Simulation summary

GaAl$_4$Sb$_5$ in Imm2 / r2SCAN+rVV10 / formation energy: -0.23 eV/atom
Fe$_3$Al$_8$ in C2/c / DFT-r2SCAN / formation energy: -0.22 eV/atom